{"formula": "Ti2AlC", "sg": "P63/mmc", "case": "F trapped at a vacancy of Ti, F next to 3 Ti, one Al atom moved from its own site to a site of Ti", "xc": "PBEsol on rescaled r2SCAN geometries", "remark": "not checked against measurements; the lone vacancy reconstructs, with one Al atom moved from its own site to a site of Ti", "interstitial F–vacancy binding energy without zero-point correction (positive = attractive) [eV]": 1.78, "E_b(F–vacancy) for interstitial F (positive = bound, incl. r²SCAN ZPE) [eV]": 1.76}
{"formula": "hexagonal NbN (niobium nitride)", "sg": "No. 187", "case": "F trapped at a vacancy of N, F coordination: 6 Nb + 8 N", "xc": "PBEsol on rescaled r2SCAN geometries", "remark": "not checked against measurements", "interstitial F–vacancy binding energy without zero-point correction (positive = attractive) [eV]": 3.82, "E_b(F–vacancy) for interstitial F (positive = bound, incl. r²SCAN ZPE) [eV]": 3.87}